PBEsol run on MnFe2Pd3Ni6 (space group Pm), +0.75% uniaxial strain along [001] finished: first-shell Pd bond distance (max.) = 2.695 angstrom, average Poisson strain = -0.242 %
PBE run on CoPd2Au2Cu (space group Pm), +2% biaxial strain in the (001) plane finished: first-shell Pd bond distance (max.) = 2.904 angstrom, (001) out-of-plane strain = -1.758 %
PBE run on PdCo3Te4 (space group P2/m, No. 10), -3.6% biaxial strain in the (100) plane (remark: doubtful) finished: first-shell Pd bond distance (max.) = 2.820 angstrom, (100) out-of-plane strain = 4.117 %
PBEsol run on PdNiSi2 (space group Pmm2), -0.75% uniaxial strain along [001] finished: first-shell Pd bond distance (max.) = 2.834 angstrom, average Poisson strain = 0.270 %